DFT results

Task: estimate the rev-vdW-DF2//r²SCAN+rVV10 result for the pristine Au(100) surface (1.34 nm^2 surface supercell).
Answer: work function 5.31 eV

Q: What does rev-vdW-DF2 give for an adlayer of NH on Sc/Si-terminated ScSi(010) (axes c < a < b) (1.16 nm² cell) (remark: lies above a mixture of thinner and denser layers in rev-vdW-DF2)?
A: The work function (6.9 per nm²) is 2.42 eV, the mean Bader charge per adsorbate (6.9 per nm²) is -1.43 e, the work function (12.0 per nm²) is 2.33 eV and the mean Bader charge per adsorbate (12.0 per nm²) is -1.38 e.

Q: What does PBEsol on rescaled r²SCAN geometries give for a free-standing 0.98 nm diameter [100] nanowire of Rh (Fm-3m) (periodic cell containing 21 atoms) (remark: this method missed its lab check on elements' work functions)?
A: The work function is 4.76 eV.

Task: estimate the RPBE on rescaled r²SCAN geometries result for a free-standing 0.63 nm diameter [001] nanowire of TiAl (P4/mmm) (indices of the four-atom cell, 8 atoms per repeat, as Al4Ti4) (remark: this method missed its lab check on elements' work functions).
Answer: work function 3.52 eV

Task: estimate the r²SCAN+rVV10 result for one Ir atom on free-standing graphene with a six-atom hole (one ring) (where it lands, in a periodic sheet of 66 atoms).
Answer: work function (on the atom's side) 4.89 eV

Task: estimate the r²SCAN+rVV10 result for a pseudomorphic Nb overlayer on Pd(100) (3 ML coverage) (remark: the program warned about an electronic state; the slab's magnetism may be an artefact).
Answer: work function 4.72 eV, shortest distance from the first layer to substrate Pd 2.80 Å, Bader charge per atom of the first layer 0.47 e, magnitude of the top layer's Hirshfeld spin moment per atom 0.01 μB and top layer's d-band centre relative to the Fermi level 0.87 eV

Q: What does rev-vdW-DF2 give for atomic P adlayer on Al-terminated θ-CuAl2(001) (cell cross-section 1.46 nm^2) (remark: lies above a mixture of thinner and denser layers in rev-vdW-DF2)?
A: The work function (2.7 per nm²) is 5.05 eV and the mean Bader charge per adsorbate (2.7 per nm²) is -1.81 e.

Task: estimate the rev-vdW-DF2 result for N(CH3)2 adlayer on the Al/Ni-terminated NiAl(110) surface (cell cross-section 0.94 nm^2) (remark: the surface itself rearranges; at best metastable in rev-vdW-DF2; a forced packing, past saturation).
Answer: work function (7.5 per nm²) 3.54 eV and mean Bader charge per adsorbate (7.5 per nm²) -0.77 e